AgCuNiF6 [P-31c, trigonal] was studied in r²SCAN+U, where its hole eff. mass (ab plane) equals 7.3 m_0 and its effective mass of holes in the c direction equals 3.4 m_0.
TlAuH2Cl8 [P-1, triclinic] was studied in r²SCAN+rVV10, where its hole eff. mass (10° from bc-plane normal) equals 2.1 m_0, its hole effective mass at 9° from the b axis equals 3.7 m_0 and its hole effective mass at 5° from the normal to the ab plane equals 42 m_0.
Within r2SCAN meta-GGA, RuAs4 [P21/c, monoclinic] is found to have a hole eff. mass (13° from [10−1]) of 0.39 m_0, a m*h,b of 0.47 m_0 and a hole eff. mass (10° from [101]) of 0.94 m_0.
Within r2SCAN meta-GGA, KTl2F7 [Cmmm, orthorhombic] is found to have a hole effective mass along the a axis of 3.7 m_0, a m*h,b of 14 m_0 and an effective mass of holes in the c direction of 16 m_0.
Within r²SCAN+rVV10, BaPdTe [I41md, tetragonal] is found to have a hole eff. mass (ab plane) of 1.3 m_0 and an effective mass of holes in the c direction of 0.17 m_0.
Li3ZrV2S6 [C2/m, monoclinic] was studied in r2SCAN meta-GGA, where its effective mass of holes at 18° to the a-axis equals 1.8 m_0, its m*h,b equals 3.1 m_0 and its hole effective mass at 18° from the normal to the ab plane equals 3.9 m_0.
Within r²SCAN+rVV10, Sr11P10 [Immm, orthorhombic] is found to have an effective mass of holes in the c direction of 0.20 m_0, a hole effective mass along the a axis of 0.56 m_0 and a m*h,b of 0.71 m_0.
Within r²SCAN+rVV10, CeSe2Br2 [P-1, triclinic] is found to have a hole eff. mass (19° from [1−11]) of 3.5 m_0, a hole effective mass at 4° from the b axis of 16 m_0 and a hole eff. mass (19° from bc-plane normal) of 20 m_0.
Within r²SCAN+rVV10, ordered PbSe0.25S0.75 [R-3m, rhombohedral] is found to have a hole eff. mass (ab plane) of 0.15 m_0 and an effective mass of holes in the c direction of 0.16 m_0.
Within r²SCAN+rVV10, CsLiIn2Cl8 [R-3] is found to have a hole eff. mass (ab plane) of 5.7 m_0 and an effective mass of holes in the c direction of 9.7 m_0.
ditantalum pentoxide [Cmcm, orthorhombic] was studied in r2SCAN meta-GGA, where its effective mass of holes in the c direction equals 0.72 m_0, its m*h,b equals 5.9 m_0 and its hole effective mass along the a axis equals 8.8 m_0.
AgNb2O6 [P21/c, monoclinic] was studied in r2SCAN meta-GGA, where its m*h,b equals 4.4 m_0, its effective mass of holes at 23° to the a-axis equals 4.9 m_0 and its hole effective mass at 23° from the normal to the ab plane equals 10 m_0.
NaCaVCl6 [P-31c] was studied in r²SCAN+U+rVV10, where its hole eff. mass (ab plane) equals 6.7 m_0 and its effective mass of holes in the c direction equals 26 m_0.
Cu2CdO4 [I41/amd] was studied in r2SCAN meta-GGA, where its hole eff. mass (ab plane) equals 3.9 m_0 and its effective mass of holes in the c direction equals 2.8 m_0.
Within r²SCAN+U+rVV10, CsLiMoBr6 [C2] is found to have a hole eff. mass (12° from [10−1]) of 5.5 m_0, a m*h,b of 6.0 m_0 and a hole eff. mass (2° from [101]) of 8.5 m_0.
Within r2SCAN meta-GGA, SrNb(PO4)2 [C2/m] is found to have a m*h,b of 5.9 m_0.
Fr2MnCl5 [I4mm, tetragonal] was studied in r²SCAN+U+rVV10, where its hole eff. mass (ab plane) equals 3.1 m_0 and its effective mass of holes in the c direction equals 1.3 m_0.
Within r2SCAN meta-GGA, SrLa4ON4 [I4/m, tetragonal] is found to have a hole eff. mass (ab plane) of 7.2 m_0 and an effective mass of holes in the c direction of 0.36 m_0.
KIn5S8 [C2/m, monoclinic] was studied in r2SCAN meta-GGA, where its mh at 16° to [001] equals 0.69 m_0, its m*h,b equals 1.4 m_0 and its hole eff. mass (16° from bc-plane normal) equals 5.2 m_0.
calcium dicarbide [I4/mmm, tetragonal] was studied in r2SCAN meta-GGA, where its hole eff. mass (ab plane) equals 2.4 m_0 and its effective mass of holes in the c direction equals 4.0 m_0.
Within r2SCAN meta-GGA, calcium tellurite [P21/c, monoclinic] is found to have a hole eff. mass (18° from bc-plane normal) of 4.3 m_0, a m*h,b of 5.3 m_0 and a mh at 18° to [001] of 6.9 m_0.
Within r2SCAN meta-GGA, Dy3CuGeS7 [P63, hexagonal] is found to have a hole eff. mass (ab plane) of 0.91 m_0 and an effective mass of holes in the c direction of 3.4 m_0.
Within r2SCAN meta-GGA, K3Ag3ZnF8 [R-3m] is found to have a hole eff. mass (ab plane) of 26 m_0 and an effective mass of holes in the c direction of 49 m_0.
Sr4PdIr2O9 [P1, triclinic] was studied in r2SCAN meta-GGA, where its mh at 12° to [001] equals 7.2 m_0, its hole eff. mass (11° from bc-plane normal) equals 15 m_0 and its effective mass of holes at 6° to the ac-plane normal equals 25 m_0.